Relaxed structures from a DFT study of the step O-MoCl3(OH)* + H2O → O-MoCl2(OH)2* + HCl (earlier: MoCl5 binds at O-H and loses Cl as HCl, then H2O replaces the grafted group's Cl with OH, releasing HCl) on α-cristobalite SiO2(101) with 4.9 single silanols per nm²

They can include metastable forms, forms that only their symmetry keeps from distorting, and reference structures, such as a clean host or a free molecule. Many lattices were held, and may come from another functional. Learned potentials proposed many of the starting structures, and made any amorphous part.

A slab (2 Cl, 17 H, 1 Mo, 66 O and 32 Si atoms, net moment 1 μB), relaxed in r2SCAN+rVV10 with the first 40 atoms held:
118
Lattice="12.8567 0 0 -2.0524 12.6918 0 0 0 21" pbc="T T F"
H 7.08 2.814 4.75
H 3.353 5.987 4.75
H -0.375 9.16 4.75
H 8.755 12.333 4.75
H 1.73 0.184 5.224
H 10.859 3.357 5.224
H 7.132 6.53 5.224
H 3.405 9.703 5.224
O 5.86 1.102 6.082
Si 6.589 2.542 6.105
O 2.133 4.275 6.082
Si 2.862 5.715 6.105
O 11.262 7.448 6.082
Si -0.866 8.888 6.105
O 7.535 10.621 6.082
Si 8.264 12.061 6.105
O 9.266 0.518 6.524
O 5.539 3.691 6.524
O 1.812 6.864 6.524
O 10.942 10.037 6.524
Si 2.254 0.294 6.593
O 0 2.816 6.648
Si 11.383 3.467 6.593
O 9.129 5.989 6.648
Si 7.656 6.64 6.593
O 5.402 9.162 6.648
Si 3.929 9.813 6.593
O 1.675 12.335 6.648
O 2.383 1.84 7.04
O 11.512 5.013 7.04
O 7.785 8.186 7.04
O 4.058 11.358 7.04
Si 5.232 0.017 7.095
Si 1.505 3.19 7.095
Si 10.634 6.363 7.095
Si 6.907 9.536 7.095
O 7.806 2.577 7.164
O 4.078 5.75 7.164
O 0.351 8.923 7.164
O 9.48 12.096 7.164
Si 9.104 1.717 7.604
O 10.41 2.67 7.617
Si 5.382 4.897 7.595
O 6.682 5.852 7.616
Si 1.648 8.062 7.599
O 2.949 9.023 7.62
Si 10.777 11.24 7.595
O -0.769 12.189 7.619
O 5.225 0.626 8.6
O 1.552 3.8 8.591
O 10.658 7.013 8.572
O 6.958 10.175 8.573
O 8.888 1.129 9.091
O 5.211 4.324 9.092
O 1.443 7.46 9.086
O 10.55 10.662 9.081
O 0.166 2.103 10.036
O 9.355 5.266 10.01
Si 10.054 6.724 10.04
O 5.48 8.519 9.969
Si 6.317 9.905 10.023
Si 4.666 0.403 10.096
Si 0.925 3.529 10.051
O 1.823 11.674 10.138
O -0.109 4.718 10.399
O 8.985 7.869 10.426
O 5.314 11.117 10.38
O 3.654 1.592 10.513
Si 9.463 1.289 10.599
Si 5.779 4.551 10.592
Si 1.994 7.602 10.6
Si 11.09 10.807 10.595
O 10.934 0.631 10.699
O 3.472 6.983 10.746
O -0.29 10.136 10.686
O 7.233 3.888 10.776
O 9.609 2.845 11.003
O 5.899 6.113 10.982
O 2.119 9.175 10.996
O -1.588 12.354 11.036
Si 12.446 1.028 11.109
Si 8.776 4.225 11.116
O 11.259 6.779 11.12
Si 4.991 7.443 11.081
O 7.471 9.862 11.148
Si 1.224 10.503 11.058
O 5.867 0.422 11.173
O 2.097 3.573 11.172
Si -0.324 5.871 11.519
Si 8.803 9.03 11.55
Si 5.123 12.226 11.542
O 8.459 0.515 11.603
Si 3.467 2.82 11.56
O 4.738 3.803 11.571
O 0.982 6.83 11.594
O 10.082 10.014 11.558
O 12.552 1.7 12.581
O 8.879 4.86 12.602
O 5.19 8.042 12.575
O 1.275 11.021 12.628
H 4.978 8.967 12.758
O 4.888 11.412 12.925
H 9.761 5.014 12.964
O -0.691 5.197 12.952
O 8.7 8.441 13.049
O 3.291 2.307 13.102
H -0.334 4.322 13.138
H 0.15 1.183 13.268
H 7.935 7.896 13.261
H 4.089 1.969 13.544
H 4.318 11.804 13.602
H 2.247 1.33 13.939
O -1.223 10.885 13.885
O 1.664 0.563 14.191
Mo 0.492 11.613 14.154
H -1.469 10.038 14.287
Cl 4.57 0.1 14.802
Cl 0.733 10.331 16.011

A slab (2 Cl, 17 H, 1 Mo, 66 O and 32 Si atoms, net moment 1 μB), relaxed in rev-vdW-DF2 with the first 40 atoms held:
118
Lattice="12.8567 0 0 -2.0524 12.6918 0 0 0 21" pbc="T T F"
H 7.08 2.814 4.75
H 3.353 5.987 4.75
H -0.375 9.16 4.75
H 8.755 12.333 4.75
H 1.73 0.184 5.224
H 10.859 3.357 5.224
H 7.132 6.53 5.224
H 3.405 9.703 5.224
O 5.86 1.102 6.082
Si 6.589 2.542 6.105
O 2.133 4.275 6.082
Si 2.862 5.715 6.105
O 11.262 7.448 6.082
Si -0.866 8.888 6.105
O 7.535 10.621 6.082
Si 8.264 12.061 6.105
O 9.266 0.518 6.524
O 5.539 3.691 6.524
O 1.812 6.864 6.524
O 10.942 10.037 6.524
Si 2.254 0.294 6.593
O 0 2.816 6.648
Si 11.383 3.467 6.593
O 9.129 5.989 6.648
Si 7.656 6.64 6.593
O 5.402 9.162 6.648
Si 3.929 9.813 6.593
O 1.675 12.335 6.648
O 2.383 1.84 7.04
O 11.512 5.013 7.04
O 7.785 8.186 7.04
O 4.058 11.358 7.04
Si 5.232 0.017 7.095
Si 1.505 3.19 7.095
Si 10.634 6.363 7.095
Si 6.907 9.536 7.095
O 7.806 2.577 7.164
O 4.078 5.75 7.164
O 0.351 8.923 7.164
O 9.48 12.096 7.164
Si 9.105 1.712 7.625
O 10.419 2.671 7.648
Si 5.383 4.892 7.617
O 6.692 5.853 7.647
Si 1.649 8.058 7.621
Si 10.778 11.235 7.616
O 2.958 9.024 7.65
O -0.76 12.189 7.651
O 5.225 0.635 8.613
O 1.56 3.809 8.603
O 10.657 7.024 8.584
O 6.964 10.186 8.584
O 8.874 1.11 9.118
O 5.199 4.306 9.121
O 1.43 7.445 9.115
O 10.534 10.643 9.108
O 9.355 5.254 10.031
O 5.478 8.507 9.984
Si 6.307 9.911 10.039
Si 4.654 0.408 10.117
O 0.164 2.089 10.051
Si 0.916 3.533 10.068
Si 10.043 6.731 10.061
O 1.819 11.66 10.158
O -0.142 4.722 10.403
O 8.952 7.875 10.444
O 5.279 11.122 10.385
O 3.617 1.594 10.533
Si 9.472 1.263 10.633
Si 5.791 4.53 10.627
Si 2.002 7.578 10.637
Si 11.097 10.783 10.628
O 10.944 0.573 10.721
O -0.283 10.081 10.707
O 7.245 3.833 10.8
O 3.484 6.931 10.771
O 9.655 2.826 11.04
O 5.944 6.1 11.022
O 2.157 9.159 11.045
Si 12.457 1.008 11.143
Si 5.005 7.425 11.115
Si 1.231 10.482 11.096
O -1.546 12.338 11.075
O 5.851 0.446 11.219
O 2.078 3.598 11.218
Si 8.791 4.203 11.154
O 11.248 6.808 11.158
O 7.456 9.894 11.189
Si 3.45 2.822 11.604
O 4.742 3.796 11.628
Si -0.343 5.865 11.554
Si 8.783 9.031 11.595
O 10.085 10.006 11.618
Si 5.105 12.218 11.578
O 8.461 0.5 11.659
O 0.986 6.812 11.652
O 12.548 1.694 12.624
O 5.198 8.033 12.621
O 8.88 4.84 12.654
O 1.264 11.009 12.678
H 4.956 8.962 12.803
H 9.772 4.994 13.02
O -0.736 5.168 12.986
O 4.857 11.376 12.958
O 8.664 8.428 13.102
O 3.27 2.303 13.159
H -0.38 4.277 13.159
H 0.146 1.168 13.322
H 7.863 7.917 13.311
H 4.079 1.959 13.602
H 4.292 11.78 13.65
H 2.234 1.33 13.993
O -1.226 10.846 13.997
Mo 0.495 11.596 14.224
O 1.651 0.55 14.259
H -1.465 9.986 14.404
Cl 4.575 0.1 14.847
Cl 0.787 10.319 16.085

A slab (2 Cl, 17 H, 1 Mo, 66 O and 32 Si atoms, net moment 1 μB), relaxed in PBEsol with the first 40 atoms held:
118
Lattice="12.8567 0 0 -2.0524 12.6918 0 0 0 21" pbc="T T F"
H 7.08 2.814 4.75
H 3.353 5.987 4.75
H -0.375 9.16 4.75
H 8.755 12.333 4.75
H 1.73 0.184 5.224
H 10.859 3.357 5.224
H 7.132 6.53 5.224
H 3.405 9.703 5.224
O 5.86 1.102 6.082
Si 6.589 2.542 6.105
O 2.133 4.275 6.082
Si 2.862 5.715 6.105
O 11.262 7.448 6.082
Si -0.866 8.888 6.105
O 7.535 10.621 6.082
Si 8.264 12.061 6.105
O 9.266 0.518 6.524
O 5.539 3.691 6.524
O 1.812 6.864 6.524
O 10.942 10.037 6.524
Si 2.254 0.294 6.593
O 0 2.816 6.648
Si 11.383 3.467 6.593
O 9.129 5.989 6.648
Si 7.656 6.64 6.593
O 5.402 9.162 6.648
Si 3.929 9.813 6.593
O 1.675 12.335 6.648
O 2.383 1.84 7.04
O 11.512 5.013 7.04
O 7.785 8.186 7.04
O 4.058 11.358 7.04
Si 5.232 0.017 7.095
Si 1.505 3.19 7.095
Si 10.634 6.363 7.095
Si 6.907 9.536 7.095
O 7.806 2.577 7.164
O 4.078 5.75 7.164
O 0.351 8.923 7.164
O 9.48 12.096 7.164
Si 9.107 1.714 7.619
O 10.417 2.672 7.636
Si 5.386 4.896 7.612
O 6.69 5.855 7.635
Si 1.65 8.06 7.617
O 2.955 9.025 7.639
Si 10.779 11.238 7.61
O -0.762 12.188 7.639
O 5.211 0.607 8.619
O 1.562 3.796 8.603
O 10.655 7.015 8.582
O 6.96 10.176 8.583
O 8.891 1.126 9.116
O 5.227 4.334 9.126
O 1.443 7.468 9.117
O 10.539 10.669 9.107
O 9.348 5.268 10.04
O 5.462 8.527 9.993
Si 6.314 9.913 10.043
Si 4.671 0.407 10.135
O 0.178 2.088 10.065
Si 0.929 3.525 10.07
Si 10.052 6.732 10.062
O 1.824 11.677 10.241
O -0.124 4.712 10.403
O 5.307 11.134 10.394
O 3.655 1.609 10.539
O 8.981 7.885 10.45
Si 9.473 1.289 10.632
Si 5.79 4.572 10.638
Si 1.989 7.596 10.646
Si 11.086 10.809 10.629
O 10.945 0.618 10.742
O -0.297 10.114 10.71
O 3.473 6.971 10.798
O 7.241 3.893 10.857
O 9.631 2.848 11.04
O 5.919 6.136 11.042
O 11.262 6.798 11.146
Si 4.989 7.463 11.135
O 2.119 9.167 11.078
Si 1.206 10.493 11.142
O -1.566 12.353 11.096
O 5.885 0.463 11.206
Si 12.457 1.03 11.167
O 2.092 3.593 11.213
Si 8.796 4.234 11.178
O 7.465 9.884 11.182
Si -0.338 5.853 11.545
Si 3.47 2.836 11.596
O 4.738 3.83 11.624
O 0.982 6.804 11.645
Si 8.794 9.038 11.594
O 10.081 10.026 11.618
Si 5.127 12.233 11.578
O 8.477 0.515 11.656
O 12.558 1.71 12.643
O 5.192 8.079 12.631
O 8.948 4.86 12.67
O 1.199 10.969 12.736
H 4.98 9.02 12.793
H 9.863 5.013 12.985
O -0.742 5.154 12.969
O 4.867 11.412 12.963
H -0.42 4.244 13.113
O 8.668 8.447 13.1
O 3.296 2.324 13.154
H 0.236 1.212 13.315
H 7.857 7.948 13.302
H 4.085 1.896 13.58
H 4.253 11.819 13.616
H 2.3 1.41 13.839
O -1.247 10.947 14.118
O 1.69 0.644 14.169
Mo 0.475 11.682 14.238
H -1.468 10.145 14.637
Cl 4.605 0.168 14.726
Cl 0.777 10.575 16.186
